Computed values

According to BEEF-vdW, the (100) face of bismuth oxyselenide [C2/c] (4.1 Å film) has an ionization potential of 4.83 eV. As measured, Bi2O2Se (I4/mmm) has an ionisation energy of 5.1 eV (n-type, valence band level).

At the vdW-DF3-opt2 level, WMoSiGe3 [Cm] shows a density of states within about 0.2 eV of the Fermi level of 0.209 states/eV per atom.

At the r²SCAN level, Sn6Te2Se3 [C2] shows a density of states within about 0.4 eV of the Fermi level of 0.369 states/eV per atom.

According to r²SCAN, a palladium substitutional on gallium (Pd_{Ga}) in cubic gallium phosphide (1 in 27) (remark: doubtful) has a substitution energy of 1.84 eV.

According to r2SCAN+SOC, the neutral gold vacancy (V_{Au}) in MgAuCu2 [P4/mmm] (32-atom cell) has a density of states within about 0.4 eV of the Fermi level of 0.295 states/eV per atom.

According to HSE, Mg6SeS5 [Pm] has a mean distance from Se to its 4 nearest neighbours of 2.541 Å and a mean distance from S to its 4 nearest neighbours of 2.457 Å.

According to HSE12, a (110)-oriented film of WCr3 (about 8 Å thick, with Mo for the outermost Cr) has a density of states within about 0.2 eV of the Fermi level of 0.535 states/eV per atom.

At the WC level, Fe substituting for Ga in SC16 GaAs [Pa-3] (1 in 16) (remark: doubtful: the moment doesn't fit the electron count, so bands are partly filled on this k-mesh) shows a net spin moment of the cell of 4.295 μB and a largest spin moment on one atom of 3.391 μB.

According to GGA-PBEsol, an indium substitutional on magnesium (In_{Mg}) (next to 3 Se and 1 Te) in Mg2Cd4Se3Te3 [Cm] (1 in 6) has a substitution energy of 1.85 eV.

According to GGA-PBEsol, a boron substitutional on silicon (B_{Si}) (site 11 of 11) in ordered Ge0.3125Si0.6875 [Cm] (1 in 22) has a substitution energy of 0.82 eV.

At the HSE level, the neutral oxygen vacancy (V_{O}) (site 1 of 4) in CuPbAsO4 [P-1] (28-atom cell) shows a calculated widest gap near the Fermi level of 3.108 eV and a calculated gap between filled and empty levels of 3.108 eV.

According to r²SCAN, the (10-10) face of NbV5 [P-3m1] (7.4 Å film) has a density of states within about 0.2 eV of the Fermi level of 1.488 states/eV per atom.

At the r2SCAN+rVV10 level, a neutral O vacancy in TlCrC2O6 [R-3] (30-atom cell) shows a net spin moment of the cell of 9 μB and a largest spin moment on one atom of 2.625 μB.

At the r2SCAN+SOC level, a neutral Zn-on-Nb antisite in NbZn2Ga [P4/mmm] (32-atom cell) shows a density of states within about 0.4 eV of the Fermi level of 0.259 states/eV per atom.

At the MGGAC level, the neutral chlorine vacancy (V_{Cl}) in InCdTiCl6 [P312] (27-atom cell) shows a net spin moment of the cell of 4 μB and a largest spin moment on one atom of 1.240 μB.

At the GGA-PBEsol level, the (001) face of TiTaSn [I4/mmm] (7.3 Å film) shows a density of states within about 0.2 eV of the Fermi level of 0.735 states/eV per atom.

At the HSE level, a neutral Au-on-La antisite (7-fold site) in La4Au2Ag3 [P-3m1] (36-atom cell, from the pure elements) (remark: doubtful: it includes the strain energy of another functional's geometry) shows a formation energy of 0.22 eV.

At the rev-vdW-DF2 level, the (010) face of TaRhGe [Pnma] (5.7 Å film) shows a density of states within about 0.2 eV of the Fermi level of 0.787 states/eV per atom.

According to HSE, an aluminum substitutional on platinum (Al_{Pt}) in BaPt4Ge12 [Im-3] (1 in 8) has a density of states within about 0.4 eV of the Fermi level of 0.395 states/eV per atom.

According to r²SCAN, a bismuth substitutional on germanium (Bi_{Ge}) in pyrite-type GeN2 (1 in 8) has a substitution energy of 5.09 eV.

At the HSE level, a two-dimensional crystal of LaHI2 shows an electron affinity of 2.83 eV.

At the r²SCAN level, the (110) face of Ir2PtNiAl4 [P4mm] (6.2 Å film) shows a surface energy of 1.86 J/m².

At the SOGGA level, ordered Hf2.5Ti0.5MoN4 [P2/m] (remark: doubtful: the cell and its end members may not have kept one structure) shows an energy of mixing from Ti3MoN4 and Hf3MoN4 in the R-3m structure of 5.150 meV/atom.

At the GGA-PBEsol level, the (001) face of MnCo2 [Cmcm] (5.8 Å film) (remark: doubtful) shows a work function of 5.16 eV.

At the GGA-PBEsol level, a barium substitutional on strontium (Ba_{Sr}) (14-fold site) in Sr3CuSn3 [P-1] (1 in 12) shows a density of states within about 0.4 eV of the Fermi level of 0.387 states/eV per atom.

At the SCAN level, a boron substitutional on carbon (B_{C}) (next to 3 Ta and 3 Zr) in Zr2TaC2N [P3m1] (1 in 8) shows a density of states within about 0.4 eV of the Fermi level of 0.246 states/eV per atom.

According to r²SCAN, the (11-20) surface of Ta2Nb2C3 [R-3m] (7.8 Å film) has a calculated band gap of 0.00 eV.

According to GGA-PBEsol, Fe3CoPtNi3 [Fmmm] has a formation energy of -0.07 eV per atom.

At the GGA-PBEsol level, the (101) surface of Ta3WMo2 [P4/mmm] (9.1 Å film) shows a work function of 3.93 eV.

At the MACE-MPA-0 (machine-learned potential) level, Co substituting for Ni in ZrNi2Si2 [I4/mmm] (1 in 10) shows a substitution energy of 0.07 eV.

According to r²SCAN, Mn substituting for Rh in L12 TaRh3 [Pm-3m] (1 in 24) has a lattice constant a of 3.866 Å, a mean distance from the doped site to its 12 nearest neighbours of 2.737 Å and a change in volume per atom of 0.156 %.

According to WC, the (100) face of MgPdGa [I4mm] (8.1 Å film) has a work function of 3.60 eV.